Computed values

Ti2VFe in P4/mmm by r2SCAN -> mean interband ε2 from 800 to 2500 nm 28
ScPt9In2 in P4/mmm by r2SCAN -> mean interband ε2 from 800 to 2500 nm 37
tetragonal La₂Ni₄Ge₃As in P4mm by r2SCAN -> mean interband ε2 from 800 to 2500 nm 19
orthorhombic YbAlB₄ in Pbam by r2SCAN -> mean interband ε2 from 800 to 2500 nm 30
Ho5Si3C in P63/mcm by r2SCAN -> mean interband ε2 from 800 to 2500 nm 22
tetragonal Sr₂RhPtN in P4/mmm by r2SCAN -> mean interband ε2 from 800 to 2500 nm 22
trigonal TiVGaN in P3̄m1 by r2SCAN -> mean interband ε2 from 800 to 2500 nm 34
orthorhombic V₂Si in Pnma by r2SCAN -> mean interband ε2 from 800 to 2500 nm 43
tetragonal Ti₄AgGa₅ in P4/mmm by r2SCAN -> mean interband ε2 from 800 to 2500 nm 26
trigonal CrMnFe in P3m1 by r2SCAN -> mean interband ε2 from 800 to 2500 nm 38
monoclinic Sr₂IrSi₂ in C2/m by r2SCAN -> mean interband ε2 from 800 to 2500 nm 16
MgCoPd6 in P4/mmm by r2SCAN -> mean interband ε2 from 800 to 2500 nm 43
rhombohedral MgNi₄P₂ in R3̄m by r2SCAN -> mean interband ε2 from 800 to 2500 nm 27
tetragonal Pd₃Zn in I4/mmm by r2SCAN -> mean interband ε2 from 800 to 2500 nm 35
tetragonal MgCu₄Al₈ in I4/mmm by r2SCAN -> mean interband ε2 from 800 to 2500 nm 84
orthorhombic LaRuZn₄ in Cmmm by r2SCAN -> mean interband ε2 from 800 to 2500 nm 22
tetragonal Nb₂CrSi₂ in P4/mbm by r2SCAN -> mean interband ε2 from 800 to 2500 nm 29
monoclinic Ba₂CuGa in P2₁/m by r2SCAN -> mean interband ε2 from 800 to 2500 nm 24
monoclinic Au₅Ge in C2 by r2SCAN -> mean interband ε2 from 800 to 2500 nm 57
rhombohedral Ta₂Nb₃Ru₃ in R3m by r2SCAN -> mean interband ε2 from 800 to 2500 nm 44
orthorhombic La₂SiP in Cmcm by r2SCAN+rVV10 -> mean interband ε2 from 800 to 2500 nm 14
CrZnAl2 in P4/mmm by r2SCAN -> mean interband ε2 from 800 to 2500 nm 21
tetragonal Hf₅MoRu₄ in P4/mmm by r2SCAN -> mean interband ε2 from 800 to 2500 nm 26
Ag9Al2Sn in P4/mmm by r2SCAN -> mean interband ε2 from 800 to 2500 nm 30
tetragonal PtAgZn₂ in P4/mmm by r2SCAN -> mean interband ε2 from 800 to 2500 nm 22
tetragonal SmTiGe in I4/mmm by r2SCAN -> mean interband ε2 from 800 to 2500 nm 20
Au7Sn in C2/m by r2SCAN -> mean interband ε2 from 800 to 2500 nm 42
Ru3IrGa4 in Pmmm by r2SCAN -> mean interband ε2 from 800 to 2500 nm 10
hexagonal ZrNiIn in P6̄2m by r2SCAN -> mean interband ε2 from 800 to 2500 nm 27
monoclinic Sc₄AuAsTe₂ in P2/m by r2SCAN -> mean interband ε2 from 800 to 2500 nm 18
orthorhombic BaIrGa₄ in Pmma by r2SCAN -> mean interband ε2 from 800 to 2500 nm 24
LaZnAl3 in I-4m2 by r2SCAN -> mean interband ε2 from 800 to 2500 nm 40